First-principles data

formula	symmetry	system	functional	remark	configurational energy relative to the ordered P3m1 structure containing 33% unlike pairs [meV atom⁻¹]
InAlBAs3	Pm, No. 6	Pm site ordering, fraction of unlike pairs = 67%	GAM	doubtful: it includes the strain energy of another functional's geometry	-26.79
Ga3PAsSb	P3m1	P3m1 order with 17% unlike pairs	DFT (r2SCAN)	-	-1.353
LiGeBiSe3	Cm, No. 8	-	hybrid DFT (HSE06)	-	8.171